DFT results

Crystal  Space group  Case  Method  Remark  Substitution energy [eV]
InCuMg$_4$  C2/c  tin replacing magnesium (13-fold site), 1 in 16  PET-MAD-S 1.6 (machine-learned potential)  -  0.20
InGa3PSb3  P1  As substituting for Sb (next to 3 Ga and 1 In), 1 in 12  PET-MAD-S 1.6 (machine-learned potential)  -  -0.46
RbCsTe  P4/nmm  antimony replacing tellurium, 1 in 8  r2SCAN  doubtful: the run may have ended in a false, metastable or unconverged electronic or spin state  2.72
β-hafnium molybdate  C2/c  tantalum replacing hafnium, 1 in 4  HSE06  doubtful: it includes the strain energy of another functional's geometry  3.10
PtMoHf$_2$Si$_2$  Pmn2$_1$  vanadium replacing hafnium (9-fold site), 1 in 8  HSE06  -  1.25
Zn$_3$CuSr  C2/c  potassium replacing strontium, 1 in 6  MACE-MPA-0 (machine-learned potential)  -  1.43
m-lanthanum vanadate  -  gadolinium replacing vanadium, 1 in 4  PBEsol  -  3.72
PtRh$_7$  Fm$\bar{3}$m  palladium replacing platinum, 1 in 4  PET-OMat-S (machine-learned potential)  -  0.41
chalcopyrite silver indium telluride  -  hafnium replacing silver, 1 in 10  PBEsol  doubtful  1.30
Al$_{16}$Rh$_7$Ti$_6$  Fm$\bar{3}$m  nickel replacing rhodium (site 1 of 2), 1 in 7  r2SCAN  -  0.70
MgCa$_2$Li$_4$Si$_2$N$_6$  C2/m  indium replacing silicon, 1 in 4  HSE06  doubtful: it includes the strain energy of another functional's geometry  6.81
Al$_5$Mo  R$\bar{3}$c  bismuth replacing molybdenum, 1 in 8  PBEsol  -  4.75
BiSc$_8$Sb$_5$  I$\bar{4}$  arsenic replacing antimony (site 1 of 2), 1 in 10  AM05  doubtful: it includes the strain energy of another functional's geometry  -0.58
TaZrC$_2$  P3m1  hafnium replacing tantalum (site 2 of 3), 1 in 9  HSE06  -  -0.67
Sc6GeS5  C2/m  Se substituting for S (site 3 of 3), 1 in 20  PBEsol  -  0.67
Zn$_3$Ni$_2$IrZr$_3$  P$\bar{6}$2m  cobalt replacing nickel, 1 in 6  r2SCAN+rVV10  -  0.47